Calculated properties

MgHg2Zn2Se5 [I-4m2]
functional: PBEsol
mh* (harmonic average over directions): 0.116 m_0
modulus of rigidity (Hill average): 18.35 GPa
Young's modulus (Voigt–Reuss–Hill average): 49.57 GPa
elastic tensor component C11: 86.09 GPa
elastic tensor component C12: 31.74 GPa

Mn5Si3-type Zr5Si3 [P63/mcm], In substituting for Zr (15-fold site), 1 in 20
functional: SOGGA11
mean density of states in a window of roughly ±0.4 eV centred on EF: 0.562 states/eV per atom

TaW2Mo2 (0001) [R-3m], film thickness 9.1 Å
functional: HSE03
mean density of states in a window of roughly ±0.2 eV centred on EF: 0.653 states/eV per atom

NiRhF6 [R-3], Cu substituting for Ni, 1 in 4
functional: r2SCAN
net μ_spin per cell: 11 Bohr magnetons
maximum local spin moment: 1.824 Bohr magnetons

ZrNbSe4, Sb substituting for Zr in a sheet, 1 in 6
functional: r2SCAN
lattice parameter a: 3.666 Å
b-axis lattice constant: 6.453 Å
separation of the outermost nuclei along the surface normal: 3.314 Å
average distance from the dopant site to its 6 nearest neighbors: 2.746 Å
relative variation of the area per atom: 2.309 %

Ca2AlF8, (100) thin film, ~13 Å thick, indexed on the ordered crystal's axes, outermost Ca replaced by Sr
functional: SG4
mean density of states in a window of roughly ±0.2 eV centred on EF: 1.021 states/eV per atom

Sr2Si [Pnma], (110) surface, 8.6 Å film
functional: PBEsol+D3(BJ)
electron affinity (EA): 1.21 eV

stannite Cu2ZnGeS4 [I-42m], C substituting for Zn, 1 in 5
functional: r²SCAN+D3(BJ)-ATM
ΔE_sub: 6.79 eV

Ru7CoAl8 [Cmmm], neutral Al vacancy (next to 8 Ru), 32-atom cell
functional: r²SCAN+rVV10
mean density of states in a window of roughly ±0.4 eV centred on EF: 0.802 states/eV per atom

Co3Pt4Cu (110) [P4/mmm], film thickness 9.5 Å
functional: r²SCAN+rVV10
mean density of states in a window of roughly ±0.2 eV centred on EF: 0.721 states/eV per atom
spin polarization near the Fermi level: -52.72 %
maximum local spin moment: 2.266 Bohr magnetons

Fe4Co [Fmmm]
functional: PBEsol+DMFT
largest long-lived d-shell local moment in the paramagnetic state: 2.004 Bohr magnetons
highest instantaneous on-site magnetic moment of the d electrons: 2.467 Bohr magnetons

Cu2Al3 [P-3m1], Zr substituting for Al (6-fold site), 1 in 27
functional: PBEsol
mean density of states in a window of roughly ±0.4 eV centred on EF: 0.334 states/eV per atom

C14 Mg2Lu (10-10), film thickness 15.4 Å
functional: r2SCAN
work function: 3.47 eV

K2As3 [Fmmm], neutral potassium-site vacancy (10-fold site), supercell of 30 atoms, under potassium-rich conditions
functional: PBEsol
defect formation enthalpy ΔHf: 1.98 eV

LaRhAsO (100) [P4/nmm], film thickness 8.2 Å
functional: AM05
work function: 3.28 eV

Ru2PtNiAl4 [P4/mmm], (110) surface, 10.6 Å film
functional: PET-OMat-S (machine-learned potential)
surface energy γ: 1.77 J m-2

Cu4SiGeSe6 [Cm]
functional: r2SCAN
formation energy: -0.32 eV atom⁻¹

Ga3AlP3As [Pmm2], lead dopant on an aluminum site, on 1 of 4 sublattice sites
functional: optB86b-vdW
remark: doubtful: it includes the strain energy of another functional's geometry
ΔE_sub: 2.60 eV

ZrTiMoO6 [P1]
functional: HSE06
magnetic moment: 0.22 μ_B/atom

InGa5Sb6 [P3m1], neutral gallium-site vacancy (site 3 of 5), supercell of 48 atoms
functional: r2SCAN
calculated ε(lowest unoccupied) − ε(highest occupied): 0.000 eV

Sc3PdCu8 [P3m1], neutral scandium-site vacancy (next to 12 Cu, 1 Pd and 3 Sc), 36-atom supercell, referenced to the pure elements
functional: r2SCAN
defect formation enthalpy ΔHf: 2.42 eV

Mg3Bi2, (0001) thin film, t ≈ 14 Å, outermost Bi atoms replaced with Sb
functional: r2SCAN
electron affinity (EA): 4.83 eV

Ba2MgS2I2 (100) [I4/mmm], film thickness 9.9 Å
functional: TM
E_vac − E_VBM: 5.05 eV

Ta2Si [I4/mcm], ruthenium dopant on a tantalum site, on 1 of 16 sublattice sites
functional: r2SCAN
mean density of states in a window of roughly ±0.4 eV centred on EF: 0.547 states/eV per atom

HfFe4Al [F-43m], neutral Hf-on-Al antisite, 24-atom cell
functional: r2SCAN
mean density of states in a window of roughly ±0.4 eV centred on EF: 0.624 states/eV per atom
spin polarization near the Fermi level: -9.71 %
net μ_spin per cell: 29.23 Bohr magnetons
maximum local spin moment: 2.263 Bohr magnetons

GaAl4As3Sb2 [I-4m2], (100) surface, 6.2 Å film
functional: PBEsol
remark: doubtful
work function: 4.85 eV

CdSn2S3 [Imm2], sheet, 1 layer
functional: rVV10
formation energy: -0.49 eV atom⁻¹

PbSnSSe [P21/m], neutral tin-site vacancy, 32-atom supercell, referenced to the pure elements
functional: r²SCAN+rVV10
remark: doubtful: it includes the strain energy of another functional's geometry
defect formation enthalpy ΔHf: 1.42 eV

Cd5ZnS6 [Pm], indium dopant on a cadmium site (site 1 of 5), on 1 of 20 sublattice sites
functional: SevenNet-0 (machine-learned potential)
ΔE_sub: -0.17 eV

RhZnSn (110) [F-43m], film thickness 10.7 Å
functional: HSE06
remark: doubtful
mean density of states in a window of roughly ±0.2 eV centred on EF: 0.395 states/eV per atom

Mg2GeO4 (001) [Fddd], film thickness 13.5 Å
functional: HISS
electron affinity (EA): 2.87 eV

Ta3Ru [Fm-3m]
functional: MACE-MPA-0 (machine-learned potential)
volume: 16.8 Å³/atom